DFT results

According to rVV10, Sr3Bi2O4Te2 (space group R-3m) has a softest optical mode frequency at q = 0 (negative if unstable) of 18.11 cm⁻¹. According to r2SCAN+rVV10, 2H-WTe2 (space group P63/mmc) (-0.75% uniaxial strain along [11-20]) has a 589 nm reflectivity of 42.28 %, a RI at 589 nm of 4.410, an extinction coefficient k at 589 nm of 1.136, a RI at 193 nm of 1.382 and an extinction coefficient k at 193 nm of 2.131. At the PBEsol+DMFT level, NbTa2Fe3 (space group P4/mmm) shows a maximum PM-phase persistent d-shell moment of 0.965 μB, a largest instantaneous d-electron local moment of 1.913 μB and a quasiparticle mass enhancement factor m*/mb of 2.414. According to PBEsol+DMFT, Fe6IrPtAl8 (space group I4/mmm) has a maximum PM-phase persistent d-shell moment of 0.663 μB, a largest instantaneous d-electron local moment of 1.747 μB and a quasiparticle mass enhancement factor m*/mb of 1.639. According to PBEsol, KCdCrBr6 (space group P312) (+1% biaxial strain in the (0001) plane) has a largest atomic spin magnetic moment of 2.879 μB, a ΔE vs. the undeformed cell of 0.716 meV per atom and an avg. in-plane stress (+ = tension) of 0.367 GPa. At the r²SCAN level, In2Al3N3P2 (space group R3m) (-1.5% uniaxial strain along [0001]) shows a ⟨ε⊥⟩ of 0.425 %. At the HSE12s level, TiV3SSe7 (space group Pm) shows a magnetization M of 0.3 μ_B/atom. At the PBEsol level, OsFeP2 (space group P21/m) shows a theoretical band-gap energy of 0.0 eV.